Simulation summary

r²SCAN+D4 predicts that the (11-20) surface of anti-CdCl2-type Cs2O (R-3m) (8.3 Å film) has a theoretical band gap of 1.0 eV. As measured, bulk Cs2O (R-3m) has a band gap of 2.0 eV (approximate). PBE predicts that a neutral B vacancy (V_{B}) in w-boron nitride (P63mc) (in-plane strain: +2.4% biaxial, plane: (0001), cell size: 48 atoms, μ_B at the B-rich limit) has a defect formation energy of 7.5 eV. PBE gives Ga2Al2As3P (Fmm2) a density of 4.075 g/cm³, a mean distance to the nearest neighbour of 2.428 Å, a lattice constant a of 8.033 Å, a lattice constant b of 8.034 Å, a lattice constant c of 11.35 Å and a mean distance from P to its 4 nearest neighbours of 2.402 Å. r2SCAN predicts that a (11-20)-oriented PbCdSSe surface (R3m) (d_slab = 8.5 Å) (remark: doubtful: it includes the strain energy of another functional's geometry) has a surface energy of 0.3 J/m2. HSE06@PBE gives a freestanding sheet of brucite MgH2O2 (1L nanosheet) an electron affinity of 1.0 eV. PBEsol gives a neutral C interstitial in ZrTi3Mo4Si8 (C2) (32-atom cell, from the pure elements) a defect formation energy of 1.0 eV. HSE06 predicts that dialuminum trisulfide (R-3c) has a theoretical band gap of 3.4 eV. When Al2S3 (P61) is measured, the band gap is 4.1 eV. r2SCAN gives F incorporated on the O sublattice (F_{O}) (3-fold site) in Zr3TiO8 (Fmm2) (site fraction 1/16) a substitution energy of 0.3 eV. PET-OMat-S (machine-learned potential) gives Hg incorporated on the Al sublattice (Hg_{Al}) (site 1 of 2) in ScInAl2S6 (R3) (site fraction 1/8) a substitution energy of 3.1 eV. PBE gives a neutral O vacancy in BeSO4 (I-4) (30-atom cell) a mean outward shift of the defect site's first shell of neighbours of 0.056 Å and a largest shift of a host atom of 0.274 Å. r2SCAN gives a (11-20)-oriented Ti2CN surface (R-3m) (d_slab = 6.0 Å) (remark: doubtful: it includes the strain energy of another functional's geometry) a surface energy of 3.4 J/m2. r2SCAN gives a neutral N vacancy in HfTaCN (R3m) (28-atom cell) a density of states within about 0.4 eV of the Fermi level of 0.312 states/eV per atom. PBE predicts that inverse Heusler Mn2RuSi (remark: doubtful) has a density of states within about 0.2 eV of the Fermi level of 0.341 states/eV per atom, a mean Fermi velocity of 2.318 10⁵ m/s, a spin polarisation near the Fermi level of 91.20 % and a largest spin moment on one atom of 2.659 μB. HSE06 predicts that a (010)-oriented In3PAsSb surface (Cm) (d_slab = 6.6 Å) has an electron affinity of 4.2 eV. PBEsol predicts that ZnSnPAs (R3m) has a density of states within about 0.2 eV of the Fermi level of 0.125 states/eV per atom. PBEsol predicts that Sc incorporated on the Sr sublattice (Sc_{Sr}) in Sr2TiNbO6 (I4/m) (site fraction 1/6) has a substitution energy of 1.6 eV. PBEsol predicts that NbReGe4 (C2/m) has a volume of 15 Å³/atom. r2SCAN gives F incorporated on the O sublattice (F_{O}) (site 2 of 4) in BST 50/50 (Amm2) (x_F = 8.33%) (remark: doubtful: the moment doesn't fit the electron count, so bands are partly filled on this k-mesh) a net spin moment of the cell of 0.687 μB and a largest spin moment on one atom of 0.180 μB. SCAN predicts that a (11-20)-oriented wurtzite aluminium nitride surface (P63mc) (d_slab = 6.3 Å) (remark: doubtful: it includes the strain energy of another functional's geometry) has a surface energy of 2.5 J/m2. PET-OMat-S (machine-learned potential) gives a neutral Co-on-Si antisite in B20 CoSi (P213) (32-atom cell, Co-rich) a defect formation energy of 0.6 eV. PET-OMat-S (machine-learned potential) gives a neutral Cu antisite on the Al site (Cu_{Al}) in Cu3Al (P4/mmm) (32-atom cell, Al-rich growth conditions) a defect formation energy of 0.9 eV. PBE gives a (11-20)-oriented Cd3SeTe2 surface (P3m1) (d_slab = 4.5 Å) an ionization energy of 5.4 eV. PBE predicts that Zr2SiGeO8 (Pmmm) has a hole mass (harmonic mean over directions) of 2.485 m_e. LDA predicts that TiGeO4 (P63mc) has a volume of 22 Å³/atom.